{"formula": "layer of F atoms adsorbed on the Mo(110) surface", "case": "F at a coverage of 10.7 × 10¹⁸ atoms m⁻²", "xc": "rev-vdW-DF2", "remark": "this method missed its lab check on pure metals", "E_ads per F atom vs. gas-phase HF − ½ H2, negative when exothermic [eV]": -1.32}
{"formula": "atomic F adlayer on the Co/Si-terminated CoSi(100) surface", "case": "F at a coverage of 5.1 × 10¹⁸ atoms m⁻²", "xc": "BEEF-vdW on rescaled rev-vdW-DF2 geometries", "remark": "the same calculation in rev-vdW-DF2 missed its lab check on pure metals; the clean slab may be magnetic", "E_ads per F atom vs. gas-phase HF − ½ H2, negative when exothermic [eV]": -1.09}